zinc blende boron arsenide, substitutional Sb on the B site, spin state with total moment 0 μB for defect charge +2 and 1 μB for defect charge +1 / DD-r2SCAN (remark: such values missed their lab check) / relaxation energy (charge +2, from the geometry of charge +1): 0.09 eV / Huang Rhys factor (charge +2, from the geometry of charge +1): 2.6 / effective phonon energy (charge +2, along the +2/+1 configuration coordinate): 34 meV / relaxation energy (charge +1, from the geometry of charge +2): 0.09 eV / Huang Rhys factor (charge +1, from the geometry of charge +2): 2.6 / effective phonon energy (charge +1, along the +2/+1 configuration coordinate): 32 meV
amorphous indium-zinc oxide (2:1 In:Zn), nearest metal to an H on metal at an O vacancy holding one H (charge -1; with two electrons trapped on metals) / LAK on r2SCAN geometries (remark: such values missed their lab check; a learned potential made the glass; most sites may ionize in a larger cell; some sites aren't minima in HSE06; some sites include a lasting rearrangement of the glass; most sites are probably less stable than at charge +1) / size of the quadrupole coupling C_Q of ⁶⁷Zn (mean over 8 sites where that is Zn): 19.3 MHz / size of the quadrupole coupling C_Q of ⁶⁷Zn (lowest of 8 sites where that is Zn): 9.6 MHz / size of the quadrupole coupling C_Q of ⁶⁷Zn (highest of 8 sites where that is Zn): 31.7 MHz / scatter (1σ) of the size of the quadrupole coupling C_Q of ⁶⁷Zn (over 8 sites where that is Zn): 6.8 MHz